Calculated properties

the reaction CH3O* → CH3* + O* on Al-terminated Ni2Al3(10-11) by harmonic transition-state theory on r2SCAN+rVV10//rev-vdW-DF2 (remark: the same calculation in rev-vdW-DF2 missed its lab check on barriers) => log10 k_f(200 °C) in s⁻¹ -2.8, log10 k_f(300 °C) in s⁻¹ 0.1, log10 k_f(400 °C) in s⁻¹ 2.2, log10(k_rev/s⁻¹) at 300 °C, per site at unit coverages -15.6